Calculated properties

Compound	Symmetry	Case	Method	Remark	Result
La interstitial in a-Ta2N	-	relaxed from the largest voids, mean over sites	DFT (r2SCAN)	a learned potential made the glass	net atomic charge of La from Bader analysis, saddle point of the easiest hop 1.00 e; volume of the Bader basin of La at the easiest hop's saddle 19.5 Å3; local moment on the La atom at the top of the lowest migration barrier 0.0 μ_B; nearest-neighbor distance of La at the saddle point of the lowest-barrier hop 2.44 Å
cubic Rh	Fm-3m, no. 225	substitutional La solute on the Rh site at a coherent (111) twin boundary	DFT (r2SCAN)	-	net atomic charge of La from Bader analysis, site nearest the fault plane 1.19 e; nearest-neighbor distance of La on the site nearest the fault plane 2.772 Å; net atomic charge of La from Bader analysis, far from the fault 1.19 e; dNN(La) far from the fault 2.764 Å; relaxation volume at a bulk-like site far from the fault plane 13.3 Å3